GGA-PBEsol predicts that InGa4AlP4Sb2 (Cm) has an energy of mixing ΔE_mix (reference states: In5AlP4Sb2 and Ga5AlP4Sb2, both in space group Cm) of 7.821 meV atom⁻¹.